DFT results

Q: What does rev-vdW-DF2 give for an ordered monolayer of the sulfonic acid C4H10O3S (R-SO3H → RSO3* + H*, R = butyl, H* on a surface anion) on pristine GaN(101̄0) (packing density 2.43 molecules/nm², 2 per supercell) (remark: this kind of calculation missed its lab check)?
A: The monolayer thickness (from the uncoated surface's top atom to the molecules', not counting H) is 5.1 Å.

Q: What does rev-vdW-DF2 give for an ordered monolayer of the phosphonic acid C2H7O3P (R-PO(OH)2 → RPO3H* + H*, R = ethyl, H* on a surface anion) on adsorbate-free rutile-type SnO₂(110) (packing density 4.66 molecules/nm², 2 per supercell) (remark: this kind of calculation missed its lab check; sensitive to the slab's thickness; not every molecule is bonded to the surface)?
A: The monolayer thickness (from the uncoated surface's top atom to the molecules', not counting H) is 4.6 Å.

Task: estimate the rev-vdW-DF2 result for an ordered monolayer of the thiol C6H6S (R-SH → RS* + ½ H2, R = phenyl) on bare ZrN(100) (3.82 molecules per nm², 2 per cell) (remark: this kind of calculation missed its lab check).
Answer: monolayer thickness (from the uncoated surface's top atom to the molecules', not counting H) 5.3 Å

Task: estimate the rev-vdW-DF2 result for an ordered monolayer of the carboxylic acid C7H6O2 (R-COOH → RCOO* + ½ H2, R = phenyl) on bare Al(111) (4.15 molecules per nm², 2 per cell) (remark: this kind of calculation missed its lab check).
Answer: monolayer thickness (from the uncoated surface's top atom to the molecules', not counting H) 6.9 Å

Task: estimate the rev-vdW-DF2 result for an ordered monolayer of the thiol C11H25NS (R-SH → RS* + ½ H2, R = 11-aminoundecyl) on clean Ta(110) (packing density 3.72 molecules/nm², 2 per supercell) (remark: this kind of calculation missed its lab check).
Answer: monolayer thickness (from the uncoated surface's top atom to the molecules', not counting H) 12.2 Å

Q: What does rev-vdW-DF2 give for an ordered monolayer of the alkyne C14H26 (C-H* + R-C≡CH → C-CH=CHR*, R = dodecyl) on diamond(111) with complete H termination of the top C atoms, one H each (packing density 4.56 molecules/nm², 1 per supercell) (remark: this kind of calculation missed its lab check)?
A: The monolayer thickness (from the uncoated surface's top atom to the molecules', not counting H) is 14.8 Å.

Q: What does rev-vdW-DF2 give for an ordered monolayer of the alkyne C20H38 (Ge-H* + R-C≡CH → Ge-CH=CHR*, R = octadecyl) on hydrogen-terminated germanium (111) surface with a single hydrogen atom on every outermost germanium atom (packing density 4.81 molecules/nm², 2 per supercell) (remark: this kind of calculation missed its lab check)?
A: The monolayer thickness (from the uncoated surface's top atom to the molecules', not counting H) is 21.9 Å.

Q: What does rev-vdW-DF2 give for an ordered monolayer of the amine C18H39N (R-NH2 → RNH2*, R = octadecyl) on clean Ir(111) (packing density 5.24 molecules/nm², 1 per supercell) (remark: this kind of calculation missed its lab check)?
A: The monolayer thickness (from the uncoated surface's top atom to the molecules', not counting H) is 24.9 Å.

Q: What does rev-vdW-DF2 give for an ordered monolayer of the carboxylic acid C7HF5O2 (R-COOH → RCOO* + ½ H2, R = pentafluorophenyl) on clean Ag(111) (packing density 3.97 molecules/nm², 2 per supercell) (remark: this kind of calculation missed its lab check)?
A: The monolayer thickness (from the uncoated surface's top atom to the molecules', not counting H) is 7.9 Å.

Q: What does rev-vdW-DF2 give for an ordered monolayer of the carboxylic acid C12H22O2 (R-COOH → RCOO* + ½ H2, R = undec-10-enyl) on clean Au(111) (packing density 5.49 molecules/nm², 2 per supercell) (remark: this kind of calculation missed its lab check; without the herringbone reconstruction)?
A: The monolayer thickness (from the uncoated surface's top atom to the molecules', not counting H) is 14.9 Å.

Q: What does rev-vdW-DF2 give for an ordered monolayer of the amine C6H7N (R-NH2 → RNH2*, R = phenyl) on pristine RuO₂(110) (packing density 3.4 molecules/nm², 2 per supercell) (remark: this kind of calculation missed its lab check; r2SCAN+rVV10's magnetism here may be an artefact; without spin, though the layer may be magnetic)?
A: The monolayer thickness (from the uncoated surface's top atom to the molecules', not counting H) is 3.8 Å.

Q: What does rev-vdW-DF2 give for an ordered monolayer of the thiol C11H25NS (R-SH → RS* + ½ H2, R = 11-aminoundecyl) on bare Rh(111) (4.02 molecules per nm², 1 per cell) (remark: this kind of calculation missed its lab check)?
A: The monolayer thickness (from the uncoated surface's top atom to the molecules', not counting H) is 12.3 Å.

Task: estimate the rev-vdW-DF2 result for an ordered monolayer of the aminosilane C8H21NSi (O-H* + R-SiMe2(NMe2) → O-SiMe2R* + HNMe2, R = butyl) on α-quartz SiO2(10-10) with 7.6 vicinal silanols per nm² (packing density 2.55 molecules/nm², 2 per supercell) (remark: this kind of calculation missed its lab check).
Answer: monolayer thickness (from the uncoated surface's top atom to the molecules', not counting H) 6.0 Å

Task: estimate the rev-vdW-DF2 result for an ordered monolayer of the sulfonic acid C8H18O3S (R-SO3H → RSO3* + ½ H2, R = octyl) on clean Ni(111) (packing density 3.85 molecules/nm², 1 per supercell) (remark: this kind of calculation missed its lab check).
Answer: monolayer thickness (from the uncoated surface's top atom to the molecules', not counting H) 9.6 Å

Task: estimate the rev-vdW-DF2 result for an ordered monolayer of the aminosilane C10H12F5NSi (O-H* + R-SiMe2(NMe2) → O-SiMe2R* + HNMe2, R = pentafluorophenyl) on 4H-SiC(0001) with one OH on every top-layer Si atom (packing density 3.05 molecules/nm², 2 per supercell) (remark: this kind of calculation missed its lab check; on the hexagonally stacked one of this polytype's two terraces).
Answer: monolayer thickness (from the uncoated surface's top atom to the molecules', not counting H) 6.9 Å

Task: estimate the rev-vdW-DF2 result for an ordered monolayer of the phosphonic acid C11H25O3P (R-PO(OH)2 → RPO3H* + H*, R = undecyl, H* on a surface anion) on bare AlN(10-10) (3.24 molecules per nm², 1 per cell) (remark: this kind of calculation missed its lab check; protons moved, so the layer isn't quite the equation's product).
Answer: monolayer thickness (from the uncoated surface's top atom to the molecules', not counting H) 11.2 Å

Q: What does rev-vdW-DF2 give for an ordered monolayer of the phosphonic acid C7H9O3P (R-PO(OH)2 → RPO3H* + H*, R = benzyl, H* on a surface anion) on unmodified HfO₂(001) in the monoclinic phase (packing density 3.79 molecules/nm², 2 per supercell) (remark: this kind of calculation missed its lab check; includes a rearrangement of the surface)?
A: The monolayer thickness (from the uncoated surface's top atom to the molecules', not counting H) is 6.3 Å.

Task: estimate the rev-vdW-DF2 result for an ordered monolayer of the phosphonic acid C6H7O3P (R-PO(OH)2 → RPO3H* + ½ H2, R = phenyl) on clean Pt(111) (packing density 3.75 molecules/nm², 1 per supercell) (remark: this kind of calculation missed its lab check).
Answer: monolayer thickness (from the uncoated surface's top atom to the molecules', not counting H) 6.9 Å

Task: estimate the rev-vdW-DF2 result for an ordered monolayer of the silanetriol C10H7F17O3Si (O-H* + R-Si(OH)3 → O-Si(OH)2R* + H2O, R = 1H,1H,2H,2H-perfluorodecyl) on hydroxylated wurtzite ZnO(0001), with 5.6 bridging OH per nm² (packing density 3.7 molecules/nm², 2 per supercell) (remark: this kind of calculation missed its lab check; the polar slab has an unscreened field; the silanes aren't cross-linked; protons moved, so the layer isn't quite the equation's product; includes a rearrangement of the surface).
Answer: monolayer thickness (from the uncoated surface's top atom to the molecules', not counting H) 14.9 Å

Q: What does rev-vdW-DF2 give for an ordered monolayer of the thiol C8H18S (R-SH → RS* + ½ H2, R = octyl) on pristine RuAl(110) (packing density 3.99 molecules/nm², 1 per supercell) (remark: this kind of calculation missed its lab check; r2SCAN+rVV10's magnetism here may be an artefact)?
A: The monolayer thickness (from the uncoated surface's top atom to the molecules', not counting H) is 9.3 Å.

Q: What does rev-vdW-DF2 give for an ordered monolayer of the alcohol C8H18O (R-OH → RO* + H*, R = octyl, H* on a surface anion) on bare tetragonal SrTiO3(001), TiO2-ended (packing density 3.3 molecules/nm², 1 per supercell) (remark: this kind of calculation missed its lab check)?
A: The monolayer thickness (from the uncoated surface's top atom to the molecules', not counting H) is 7.6 Å.